First-principles data

A Zn atom (neighbours O at 1.95, 1.99, 2.05 and 2.13 Å; H at 1.69 Å; nearest metal Ga at 2.89 Å; 1.69 Å from the defect) at interstitial H (charge -1; as H on metal; nearest metals Zn at 1.7 Å, In at 1.8 Å, Ga at 2.9 Å, Zn at 3.0 Å and In at 3.2 Å) in amorphous InGaZnO4 was studied in LAK on r²SCAN geometries (remark: such values missed their lab check; a learned potential made the glass; usually not the lowest form at this charge; includes a lasting rearrangement of the glass), where its ⁶⁷Zn quadrupolar coupling constant C_Q equals 16.4 MHz and its asymmetry parameter η of the electric field gradient tensor equals 0.47. Within ωB97M-V/SMD//B3LYP-D4, the intermediate in the aqueous cleavage of the Hf-O bond of Hf(OH)3-OHf(OH)3 (a cluster model of HfO2) by HF2⁻ with NH4⁺ (3 further explicit waters, etchant at 1 mol/L, its parts already together, a path on which the metal first binds the new group; at this point: with the bond whole and a new group other than water on the metal) is found to have a Wiberg bond index (WBI) for the Hf-O bond to the departing group of 0.45, a net atomic charge of the hafnium centre from intrinsic atomic orbitals of 1.75 e, an IAO charge on the leaving O of -0.82 e and a Wiberg bond order (WBO) of the new hafnium–fluorine bond of 0.61. the Sb_Ni defect 3.8 Å beneath the Si-terminated (111) surface of NiSi₂ was studied in r²SCAN+rVV10 on rescaled rev-vdW-DF2 geometries (remark: the same calculation in rev-vdW-DF2 missed its lab check on pure metals; metastable, as a structure with a displaced host atom lies lower), where its incorporation energy of Sb in place of Ni (Sb supplied by gaseous SbH₃ minus 3/2 H₂, removed atom added to the ferromagnetic Ni crystal) equals 4.80 eV. hexagonal wurtzite GaN ((0001) film strained biaxially by +3%, no domain walls) was studied in DFT (LDA) (remark: not checked against measurements), where its effective piezoelectric coefficient d33,f of a clamped film along the film normal equals 3.33 pm/V.